1. BaAu5 (P6/mmm, No. 191): HSE06 formation energy -0.44 eV/atom
2. Co3Pt6CuNi2 (C2/m, No. 12): PBEsol volume 13.1 Å³/atom
3. CdTi5 (P-6m2, No. 187), at 10 GPa: MACE-MPA-0 (machine-learned potential) volume 16.7 Å³/atom
4. Mo3WN8 (P-6m2, No. 187): r²SCAN+rVV10+SOC hole mass (harmonic mean over directions) 0.403 m_e, energy of mixing from MoN2 and WN2 in the P-6m2 structure -1.271 meV/atom